DFT results

Task: estimate the RPBE result for cobalt substituting for ruthenium at the Σ7 (321)[1̄11] symmetric tilt grain boundary in CsCl-type RuAl (solute concentration at the boundary of 1 atom/1.00 nm²) (remark: not checked against measurements).
Answer: change in ideal work of separation per segregant atom, Rice-Wang thermodynamic model, segregant at its most favourable site on either fracture surface (negative if embrittling) 0.06 eV

Q: What does DFT (PBEsol) give for chromium impurity at the (112̄2)[11̄00] symmetric tilt boundary in hexagonal close-packed ruthenium (solute concentration at the boundary of 1 atom/0.95 nm²) (remark: only its sign in r2SCAN was checked against measurements)?
A: The change in ideal work of separation per segregant atom, Rice-Wang thermodynamic model, segregant at its most favourable site on either fracture surface (negative if embrittling) is 0.08 eV.

Task: estimate the RPBE result for Ir at the coincidence interface of Cu(111) with N-terminated TiN(111) (one solute atom per 0.66 nm², matched at 4:3 surface cells, rotated by 30°, TiN strained by -2.4% and -2.4%) (remark: the same calculation in r2SCAN missed its lab check; an idealized interface, with no sites tried inside the TiN).
Answer: ΔW_sep per solute atom (Rice-Wang), solute on the TiN fracture surface, negative for embrittlement 1.77 eV

Q: What does RPBE give for an Mn atom replacing Si at the coincident-lattice interface between tetragonal MoSi₂(110) and the Si-terminated (111) face of 3C-SiC (one solute atom per 0.71 nm², with SiC strained -2% and -2.3% to fit a 4:9 surface-cell match at 0.1° rotation) (remark: the same calculation in r2SCAN missed its lab check; an idealized interface, with no sites tried inside the SiC)?
A: The ΔW_sep per solute atom (Rice-Wang), solute on the MoSi₂ fracture surface, negative for embrittlement is -0.34 eV.

Q: What does DFT (r2SCAN) give for Mo(110)/bcc-Ta(110) (coincidence interface, interfacial solute: Au) (one impurity atom per 0.63 nm², near-coincidence match of 9:8 surface cells, in-plane rotation 19.5°, misfit accommodated by straining the tantalum 1.1% and 1.1%) (remark: this method missed its lab check; an idealized interface, with no sites tried inside the Ta; an atom of the conductor has entered the other material)?
A: The Rice-Wang ΔW_sep per solute, solute retained on the cleaved Ta surface (< 0 embrittling) is -2.46 eV and the solute-induced change in work of separation, with the solute on the Ta side after fracture is -0.62 J/m².

Task: estimate the DFT (r2SCAN) result for Mg at the coincidence-site interface formed by Mo(110) and 3C-SiC(111) with Si termination (one solute atom per 0.84 nm², with SiC strained 2.3% and 0.2% to fit a 6:5 surface-cell match at 19.5° rotation) (remark: this method missed its lab check; an idealized interface, with no sites tried inside the SiC).
Answer: Rice-Wang ΔW_sep per solute, solute retained on the cleaved Mo surface (< 0 embrittling) -0.87 eV and solute-induced change in work of separation, with the solute on the Mo side after fracture -0.17 J/m²

Task: estimate the DFT (r2SCAN) result for Co_Si at the coincidence-site interface between C54 TiSi₂(001) and TiN(111) terminated by Ti (a single solute atom per 1.38 nm², 7:19 in-plane cell ratio, misoriented by 4.2°, TiN strained -3.1%/-3.6%, shortest axis taken as a and longest as c) (remark: this method missed its lab check; an idealized interface, with no sites tried inside the TiN; may depend strongly on the coverage; the host has moments that may be an artifact; the interface was relaxed in a higher electronic state; the conductor would break within itself first).
Answer: ΔW_sep per solute atom (Rice-Wang), solute on the TiN fracture surface, negative for embrittlement 1.46 eV and change in ideal work of separation per unit area on solute segregation, solute remaining on the TiN surface 0.17 J/m²

Q: What does DFT (r2SCAN) give for Co at the Rh/TaN coincidence phase boundary, (111) plane of Rh against the N-terminated (0001) plane of WC-type TaN (one solute atom per 1.00 nm², with TaN strained 1.5% and 1.5% to fit a 16:13 surface-cell match at 13.9° rotation) (remark: this method missed its lab check; an idealized interface, with no sites tried inside the TaN; the host has moments that may be an artifact; the fracture surfaces are metastable)?
A: The Rice-Wang ΔW_sep per solute, solute retained on the cleaved Rh surface (< 0 embrittling) is 0.17 eV and the solute-induced change in work of separation, with the solute on the Rh side after fracture is 0.03 J/m².

Task: estimate the DFT (r2SCAN) result for interfacial Zn replacing Cu in the CSL-matched θ-CuAl₂/TiN (001)/(001) interface with Al-terminated θ-CuAl₂ (one solute atom per 0.72 nm², with TiN strained 0.3% and 0.3% to fit a 1:4 surface-cell match at 0° rotation) (remark: this method missed its lab check; an idealized interface, with no sites tried inside the TiN).
Answer: ΔW_sep per solute atom (Rice-Wang), solute on the CuAl₂ fracture surface, negative for embrittlement -0.23 eV and change in ideal work of separation per unit area on solute segregation, solute remaining on the CuAl₂ surface -0.05 J/m²

Q: What does DFT (PBEsol) give for N at the Σ19 (331)[1-10] symmetric tilt grain boundary in fcc Cu (one solute atom per 1.11 nm²) (remark: only its sign in r2SCAN was checked against measurements)?
A: The ΔW_sep per solute atom (Rice-Wang), as-cleaved solute site, negative for embrittlement is -0.33 eV.

Task: estimate the RPBE result for ruthenium at the coincidence-lattice interface between the (001) faces of W and TiN (one solute atom per 0.80 nm², with TiN strained -0.2% and -0.2% to fit a 8:9 surface-cell match at 45° rotation) (remark: the same calculation in r2SCAN missed its lab check; an idealized interface, with no sites tried inside the TiN).
Answer: ΔW_sep per solute atom (Rice-Wang), solute on the TiN fracture surface, negative for embrittlement 3.72 eV

Task: estimate the RPBE result for C at the Σ13 (431)[1̄11] symmetric tilt grain boundary in bcc W (solute concentration at the boundary of 1 atom/1.02 nm²) (remark: only its sign in r2SCAN was checked against measurements).
Answer: ΔW_sep per solute atom (Rice-Wang), as-cleaved solute site, negative for embrittlement 0.18 eV

Task: estimate the RPBE result for Mo(Au) Σ3 (111)/[11̄0] symmetric tilt grain boundary, bcc Mo host with Au at the boundary (solute concentration at the boundary of 1 atom/0.69 nm²) (remark: only its sign in r2SCAN was checked against measurements).
Answer: change in ideal work of separation per segregant atom, Rice-Wang thermodynamic model, segregant at its most favourable site on either fracture surface (negative if embrittling) -0.80 eV

Q: What does DFT (r2SCAN) give for N at the Cu(111)/B1-TaN(111) CSL interface (Ta termination) (one solute atom per 0.72 nm², with TaN strained -2.3% and -2.3% to fit a 13:9 surface-cell match at 13.9° rotation) (remark: this method missed its lab check; an idealized interface, with no sites tried inside the TaN; the partner has distorted; the conductor would break within itself first)?
A: The ΔW_sep per solute atom (Rice-Wang), solute on the TaN fracture surface, negative for embrittlement is -2.27 eV and the change in ideal work of separation per unit area on solute segregation, solute remaining on the TaN surface is -0.51 J/m².

Q: What does DFT (r2SCAN) give for an Ti atom replacing Si at the coincident-lattice interface between tetragonal WSi₂(110) and the Si-terminated (111) face of 3C-SiC (one solute atom per 0.71 nm², with SiC strained -1.7% and -2.5% to fit a 4:9 surface-cell match at 0.2° rotation) (remark: this method missed its lab check; an idealized interface, with no sites tried inside the SiC)?
A: The ΔW_sep per solute atom (Rice-Wang), solute on the WSi₂ fracture surface, negative for embrittlement is 0.21 eV and the change in ideal work of separation per unit area on solute segregation, solute remaining on the WSi₂ surface is 0.05 J/m².

Q: What does DFT (r2SCAN) give for Pd at the coincidence interface of Mo(110) with Ti-terminated TiN(111) (one solute atom per 0.98 nm², matched at 14:13 surface cells, rotated by 0.8°, TiN strained by 0.2% and -2.7%) (remark: this method missed its lab check; an idealized interface, with no sites tried inside the TiN)?
A: The Rice-Wang ΔW_sep per solute, solute retained on the cleaved Mo surface (< 0 embrittling) is -0.53 eV and the solute-induced change in work of separation, with the solute on the Mo side after fracture is -0.09 J/m².

Q: What does DFT (r2SCAN) give for substitutional Al on the Si site at the coherent C54 TiSi₂(001)/O-terminated α-quartz SiO₂(0001) interface (a single solute atom per 0.59 nm², 1:1 in-plane cell ratio, misoriented by 0.1°, SiO₂ strained -2.9%/-3.4%, shortest axis taken as a and longest as c) (remark: this method missed its lab check; an idealized interface, with no sites tried inside the SiO2; the host has moments that may be an artifact; the conductor would break within itself first; the fracture surfaces are metastable; the bare oxygen-rich face may have a lower form)?
A: The ΔW_sep per solute atom (Rice-Wang), solute on the TiSi₂ fracture surface, negative for embrittlement is 1.20 eV and the change in ideal work of separation per unit area on solute segregation, solute remaining on the TiSi₂ surface is 0.33 J/m².

Q: What does DFT (PBEsol) give for Pd at the coincidence interface of Ru(0001) with N-terminated TiN(111) (one solute atom per 1.01 nm², matched at 16:13 surface cells, rotated by 13.9°, TiN strained by 0.3% and 0.3%) (remark: the same calculation in r2SCAN missed its lab check; an idealized interface, with no sites tried inside the TiN)?
A: The ΔW_sep per solute atom (Rice-Wang), solute on the TiN fracture surface, negative for embrittlement is 0.55 eV.

Task: estimate the DFT (r2SCAN) result for Ta on the Al sublattice at the Σ9 (221)[11̄0] symmetric tilt GB of CsCl-ordered NiAl (solute concentration at the boundary of 1 atom/0.74 nm²) (remark: not checked against measurements; the cut leaves faces that lie above the crystal's plain ones).
Answer: change in ideal work of separation per segregant atom, Rice-Wang thermodynamic model, segregant at its most favourable site on either fracture surface (negative if embrittling) 0.09 eV, Δ(2γ_int), solute at its most stable site on either fracture surface 0.02 J/m² and E_seg^FS (substitutional in bulk NiAl → lowest-energy site on either fracture surface, negative = bound) -0.70 eV

Q: What does DFT (r2SCAN) give for θ-CuAl₂ with Zr substituted on Cu sites at the (112)[11̄0] symmetric tilt grain boundary (solute concentration at the boundary of 1 atom/0.83 nm²) (remark: not checked against measurements; may depend strongly on the coverage; the fracture surfaces are metastable)?
A: The change in ideal work of separation per segregant atom, Rice-Wang thermodynamic model, segregant at its most favourable site on either fracture surface (negative if embrittling) is -0.31 eV, the Δ(2γ_int), solute at its most stable site on either fracture surface is -0.06 J/m² and the E_seg^FS (substitutional in bulk CuAl₂ → lowest-energy site on either fracture surface, negative = bound) is -2.33 eV.

Task: estimate the DFT (PBEsol) result for interfacial Sn at coincident Ru(0001)/TaN(0001) (WC type, N-terminated) (one solute atom per 1.01 nm², with TaN strained 2.2% and 2.2% to fit a 16:13 surface-cell match at 13.9° rotation) (remark: the same calculation in r2SCAN missed its lab check; an idealized interface, with no sites tried inside the TaN; the fracture surfaces are metastable).
Answer: Rice-Wang ΔW_sep per solute, solute retained on the cleaved Ru surface (< 0 embrittling) -2.06 eV

Q: What does RPBE give for P substituting for Ni at the coincidence interface of NiAl(110) with N-terminated wurtzite AlN(0001̄) (one solute atom per 0.93 nm², with AlN strained 3.7% and -2.7% to fit a 8:11 surface-cell match at 12.4° rotation) (remark: the same calculation in r2SCAN missed its lab check; an idealized interface, with no sites tried inside the AlN; the conductor would break within itself first)?
A: The ΔW_sep per solute atom (Rice-Wang), solute on the NiAl fracture surface, negative for embrittlement is -0.75 eV.

Q: What does RPBE give for Ag at the coincidence interface of Ir(111) with Ti-terminated TiN(111) (one solute atom per 1.02 nm², matched at 16:13 surface cells, rotated by 13.9°, TiN strained by 0.8% and 0.8%) (remark: the same calculation in r2SCAN missed its lab check; an idealized interface, with no sites tried inside the TiN; the conductor would break within itself first)?
A: The Rice-Wang ΔW_sep per solute, solute retained on the cleaved Ir surface (< 0 embrittling) is -1.06 eV.

Q: What does RPBE give for indium segregated at the Cu(111)∥N-terminated wz-AlN(0001̄) coincidence interface (one solute atom per 0.72 nm², with AlN strained -2.2% and -2.2% to fit a 13:9 surface-cell match at 13.9° rotation) (remark: the same calculation in r2SCAN missed its lab check; an idealized interface, with no sites tried inside the AlN; the cell's two interfaces act on each other across the thin layer; the fracture surfaces are metastable; the conductor would break within itself first)?
A: The Rice-Wang ΔW_sep per solute, solute retained on the cleaved Cu surface (< 0 embrittling) is -0.28 eV.